- orthorhombic Zr3MgN in Cmcm, neutral N self-interstitial, 30-atom supercell, elemental reference states: rev-vdW-DF2 (remark: doubtful: it includes the strain energy of another functional's geometry) formation energy -3.1 eV
- tetragonal Ag2BeSiSe4 in I-4, substitutional Mn on the Ag site (site 1 of 2), 10% Mn-doped: DFT (PBEsol) net magnetic moment of the simulation cell (spin only) 4.074 μB, highest spin moment of any atom 3.698 μB
- Ba4CaTe5 in R-3m, (11-20) surface, 4.8 Å film: DFT (r2SCAN) surface formation energy 0.5 J/m2
- LaZr2Sn in Cmcm, (001) surface, 6.6 Å film: hybrid DFT (HSE06) computed bandgap energy 0.0 eV
- Sn3S4Se2 in C2/m, sheet, 2 layers: rev-vdW-DF2 ionisation energy 6.3 eV
- MoSi2-type PdTi2: DFT (r2SCAN) lattice parameter a 3.101 Å, length of lattice vector c 9.938 Å [experimental value: a = 3.09, c = 10.084 Å (C11b)]
- monoclinic SnLa3O3 in C2/m, substitutional Ga on the Sn site, 1 out of 4: hybrid DFT (HSE06) (remark: doubtful: the average over energy may be far from the value at the Fermi level itself, and can even change the other way) electronic density of states near the Fermi level (within about 0.4 eV) 0.123 states/eV per atom
- monoclinic Pb7S3Se4 in C2/m, substitutional Br on the S site (site 1 of 2), 1 out of 9: DFT (PBEsol) substitution energy E_sub 0.0 eV
- rhombohedral Al3CuCo in R3m, (11-20) slab, film thickness 6.8 Å: hybrid DFT (HSE06) (remark: doubtful: it includes the strain energy of another functional's geometry) surface formation energy 1.2 J/m2
- monoclinic HfTlSe2Cl in P21/m, substitutional As on the Se site (3-fold site), 1 out of 16: hybrid DFT (HSE06) computed largest energy gap near the Fermi level 1.356 eV, computed energy gap between occupied and unoccupied states 0.000 eV
- tetragonal CdO in I4/mcm, (101) slab, film thickness 8.0 Å: DFT (PBEsol) ionisation energy 5.4 eV
- tetragonal Au2MgCaBa in I-4m2, neutral vacant Au site, 25-atom supercell, elemental reference states: DFT (PBEsol) formation energy 1.6 eV
- monoclinic ordered GaP0.5As0.5 in P21/m, (010) slab, film thickness 13.7 Å: r2SCAN+SOC EA 4.3 eV
- orthorhombic In2PdSc in Cmcm, (001) slab, film thickness 3.6 Å: DFT (PBEsol) vacuum work function 3.9 eV
- orthorhombic SnCdAsSb in I212121, neutral Sb self-interstitial, 32-atom supercell, elemental reference states: r2SCAN+SOC (remark: doubtful: it includes the strain energy of another functional's geometry) formation energy 2.8 eV
- tetragonal Zr4ScN4 in I4/m: DFT (PBEsol) bulk modulus B 209 GPa